Calculations on rhombohedral ZnCdSn2O6 in No. 146 with HSE06 yield a bulk modulus B0 of 188 GPa.
Calculations on tetragonal YFeGe(100) surface in No. 139 (8.0 Å film) with HSE06 yield a calculated bandgap of 0.00 eV.
With PET-OMat-S (machine-learned potential), we obtain for hexagonal Ca2Au3Zn6 in No. 189 a frequency of the lowest Γ-point optical mode (negative values denote imaginary frequencies) of 50.44 1/cm.
Calculations on a neutral Ge-on-Sc antisite (next to 6 Ga and 1 Ge) in Sc4Ga3Ge in Pmm2 (32-atom cell) with PBEsol yield a DOS near EF (about ±0.4 eV) of 0.703 states/eV per atom.
With PET-OMAD-S (machine-learned potential), we obtain for a neutral Te-on-Zn antisite (next to 4 S) in Cd3Zn2S4Te in Imm2 (30-atom cell, from the pure elements) a ΔEf of 3.09 eV.
Calculations on a neutral V_Cd center (site 4 of 5) in monoclinic Pb3Cd5S6Te2 in No. 8 (32-atom cell, from the pure elements) with r2SCAN yield a ΔEf of 1.72 eV.
Calculations on trigonal Sc2C(11-20) surface in No. 164 (8.2 Å film) with PBEsol yield a calculated bandgap of 0.00 eV.
Calculations on orthorhombic ScIn3GaN5(100) surface in No. 44 (3.4 Å film) with r²SCAN+D3(BJ)-ATM (remark: doubtful: the cells may differ in a second way, such as a distortion that only some of them made, so their differences needn't come from the stated change) yield a valence band maximum below the vacuum level of 4.92 eV.
With HSE06, we obtain for orthorhombic GaBP2 in No. 26 a calculated widest DOS gap near the Fermi level EF of 0.939 eV and a calculated energy separation between the highest filled and lowest empty states of 0.939 eV.
With WC, we obtain for trigonal SrAgCu2Sb2(10-10) surface in No. 164 (3.8 Å film) (remark: doubtful: it includes the strain energy of another functional's geometry) a specific surface energy of 1.02 J/m2.
Calculations on a thin (100)-oriented layer of Fr2SnI4 (about 9 Å thick (on the ordered crystal's own axes), with Cl for the outermost I) with PBEsol yield a valence band maximum below the vacuum level of 4.50 eV.
With PET-OMat-S (machine-learned potential), we obtain for monoclinic Fe2PtNi4 in No. 8 (remark: without LO-TO splitting) a top zone-centre optical mode of 263 1/cm.
Calculations on a Sn_Ge center in orthorhombic Cu2GeS3 in No. 44 (1 in 5) with r²SCAN+SOC (remark: doubtful: it includes the strain energy of another functional's geometry) yield a substitution energy of -0.03 eV.
With PET-OMat-S (machine-learned potential), we obtain for tetragonal TiRu2NiAlSi in No. 107 a shear modulus (VRH average) of 91.14 GPa, an aggregate Young's modulus Y (VRH) of 237.7 GPa, a Γ-point frequency of the computational cell's topmost phonon branch of 410.9 1/cm, a TiRu2NiAl2–TiRu2NiSi2 mixing energy (P4mm endmembers as reference) of -28.93 meV per atom, a νH of 0.304 and an aggregate compressional wave velocity VP of 6.502 km s⁻¹.
With PBEsol+D3(BJ), we obtain for the (010) surface of CdZn2S3 in Cc (17.6 Å film) an electron affinity (EA) of 4.20 eV.
Calculations on a neutral Br_i center in tetragonal RbTlClBr in No. 123 (32-atom cell, from the pure elements) with PET-OMAD-S (machine-learned potential) yield a ΔEf of -0.35 eV.